DFT results

When monoclinic TiPdSi$_2$(1 0 0) surface (space group No. 11) (thickness t = 9.7 Å) is calculated with PET-OMat-S (machine-learned potential), the surface energy is 1.2 J/m2. When orthorhombic ordered Sn$_{0.5}$Ge$_{0.5}$O$_2$(1 0 0) surface (space group No. 65) (thickness t = 9.7 Å) is calculated with PET-MAD-S 1.6+D3(BJ) (machine-learned potential), the surface energy is 1.6 J/m2. When the (101) surface of FeO (space group P42/mmc) (9.7 Å film) is calculated with GGA-PBEsol (remark: not the ground state), the surface energy is 0.7 J/m2. When monoclinic Zr$_2$O$_2$STe(1 0 0) surface (space group No. 4) (thickness t = 5.8 Å) is calculated with DFT-LDA, the surface energy is 1.0 J/m2. When rhombohedral ordered AlP$_{0.5}$As$_{0.5}$(11$\bar{2}$0) surface (space group No. 160) (thickness t = 9.9 Å) is calculated with PET-OMat-S (machine-learned potential), the surface energy is 0.8 J/m2. We ran GGA-PBE on CuPt-ordered GaP$_{0.5}$As$_{0.5}$(11$\bar{2}$0) surface (space group No. 160) (thickness t = 5.9 Å) and found that its surface energy is 0.7 J/m2. We ran PET-OMat-S (machine-learned potential) on orthorhombic Co$_2$PtCu(1 1 0) surface (space group No. 47) (thickness t = 8.4 Å) and found that its surface energy is 1.7 J/m2. We ran r2SCAN meta-GGA on the (010) surface of HfTaNbC3 (space group Imm2) (6.7 Å film) and found that its surface energy is 1.7 J/m2. We ran PBEsol+U on the (100) surface of TiSiO4 (space group Cmmm) (9.4 Å film) (remark: doubtful: it includes the strain energy of another functional's geometry) and found that its surface energy is 1.2 J/m2. We ran PET-MAD-S 1.6+D3(BJ) (machine-learned potential) on orthorhombic ScVSi$_2$(1 0 0) surface (space group No. 31) (thickness t = 7.2 Å) and found that its surface energy is 2.1 J/m2. When α-ThSi2-type LaSi$_2$(1 0 0) surface (space group No. 141) (thickness t = 10.7 Å) is calculated with DFT-LDA (remark: doubtful: it includes the strain energy of another functional's geometry), the surface energy is 1.2 J/m2. We ran GGA-PBEsol on tetragonal ordered TiGa$_{0.5}$Al$_{0.5}$(1 1 0) surface (space group No. 123) (thickness t = 8.0 Å) (remark: doubtful: it includes the strain energy of another functional's geometry) and found that its surface energy is 1.8 J/m2. We ran PET-MAD-S 1.6 (machine-learned potential) on orthorhombic HfTi$_2$V$_2$N$_5$(0 0 1) surface (space group No. 71) (thickness t = 22.4 Å) and found that its surface energy is 3.0 J/m2. We ran r2SCAN+D4 on the (111) surface of alpha′-Ag3In (space group Pm-3m) (7.3 Å film) (remark: doubtful: it includes the strain energy of another functional's geometry) and found that its surface energy is 0.9 J/m2. When orthorhombic ZnAsS(0 1 0) surface (space group No. 62) (thickness t = 7.4 Å) is calculated with GGA-PBEsol, the surface energy is 0.4 J/m2. We ran GGA-PBE on trigonal Pt$_2$Al$_3$(0001) surface (space group No. 164) (thickness t = 5.2 Å) and found that its surface energy is 1.4 J/m2. When fcc Fe(0 0 1) surface (thickness t = 3.5 Å) is calculated with MEAM (force field) (remark: not the ground state), the surface energy is 2.3 J/m2. In experiments on Fe (γ, Fm-3m), the mean surface energy is 2.1 J/m² (polycrystal). We ran GGA-PBEsol on cubic NiS(1 1 0) surface (space group No. 225) (thickness t = 9.9 Å) and found that its surface energy is 0.9 J/m2. When tetragonal YRu$_2$Si$_2$(1 0 0) surface (space group No. 139) (thickness t = 6.2 Å) is calculated with SevenNet-l3i5 (machine-learned potential), the surface energy is 2.2 J/m2. When the (111) surface of Cu2O (space group Pn-3m) (9.8 Å film) is calculated with GGA-PBEsol, the surface energy is 0.9 J/m2. When the (0001) surface of MoPb2 (space group P6422) (12.6 Å film) is calculated with MACE-MPA-0 (machine-learned potential) (remark: doubtful: the cell's symmetry or starting geometry may have kept it from a lower structure), the surface energy is 0.4 J/m2. When trigonal LaY(11$\bar{2}$0) surface (space group No. 156) (thickness t = 7.4 Å) is calculated with r2SCAN meta-GGA, the surface energy is 0.9 J/m2. When hexagonal MoP(11$\bar{2}$0) surface (space group No. 187) (thickness t = 8.1 Å) is calculated with RPBE (remark: doubtful: it includes the strain energy of another functional's geometry), the surface energy is 2.2 J/m2. We ran GGA-PBE on θ-TaN(11$\bar{2}$0) surface (thickness t = 10.3 Å) and found that its surface energy is 3.1 J/m2.